[r²SCAN] AgAlYZn (No. 216): shear modulus = 31.2 GPa, Young's modulus = 83.6 GPa, Poisson ratio = 0.34, density = 6.37 g/cm³, hydrostatic bulk modulus = 88.2 GPa, universal anisotropy index = 0.31